First-principles data

compound & space group & theory & Ti 3d PDOS per atom integrated over occupied states & centroid of the occupied Ti 3d PDOS (E$_F$ = 0) [eV] & Pd 4d PDOS per atom integrated over occupied states & centroid of the occupied Pd 4d PDOS (E$_F$ = 0) [eV] & Sb 5s PDOS per atom integrated over occupied states & centroid of the occupied Sb 5s PDOS (E$_F$ = 0) [eV] \\
\hline
TiPd6Sb & P4/mmm & DFT (r2SCAN) & 2.6 & -2.77 & 9.3 & -3.29 & 1.6 & -10.18 \\